Calculations on InAl2P2N (space group P3m1) with DFT-r2SCAN yield an E_f of -0.57 eV per atom.

Calculations on Ga2Al3N5 (space group I4/mmm) (at 4 GPa) with DFT-r2SCAN (remark: doubtful: the result may have an error that comes from the set-up or the analysis) yield a lowest optical phonon frequency at Γ (imaginary shown as negative) of 139.8 cm-1.

Calculations on ZrMoN2 (space group Pmmn) with DFT-PBEsol yield a density of states N(E) averaged over approximately EF ± 0.2 eV of 0.533 states/eV per atom.

With DFT-r2SCAN, we obtain for cubic HfK₂TeO₆ (space group Fm3̄m) (remark: without LO-TO splitting) an ω_max(Γ) of 849 cm-1.

Calculations on BaSrHgSb2 (space group Cmc21) with r2SCAN+D4 yield a computed direct band gap of 0.383 eV.

Calculations on tetragonal Rh₂RuTa (space group P4/mmm) with DFT (LDA) (remark: doubtful: it includes the strain energy of another functional's geometry) yield an E_f of -0.47 eV per atom.

Calculations on Cs2La2SSe3 (space group P3m1) (+1.5% biaxial strain in the (0001) plane) with WC yield an atomic volume of 34.7 Å3/atom.

With DFT-PBEsol, we obtain for orthorhombic InAl₂ (space group Pmmn) a density of states N(E) averaged over approximately EF ± 0.2 eV of 0.457 states/eV per atom, a Drude plasma energy ħω_p averaged over directions of 10.49 eV and a direction-averaged resistivity scaling figure of merit (ρ0λ) of 6.389 10⁻¹⁶ Ω m².